At the r²SCAN level, the Ta-Mo-Mn compound Ta5Mo4Mn [No. 123] shows a ρ_calc of 13.79 g cm⁻³, an energy relative to the most stable decomposition products of 27 meV/atom, a cohesive energy E_c of 6.71 eV/atom and a total DOS at the Fermi energy of 0.52 per eV per atom.